DFT results

Crystal	Symmetry	Theory	C11 [GPa]	C12 [GPa]	C13 [GPa]	C22 [GPa]	C23 [GPa]	C33 [GPa]
Sn2Sr5As6	Pbam, orthorhombic	r²SCAN+rVV10	77.4	33.4	19.0	76.5	26.9	94.0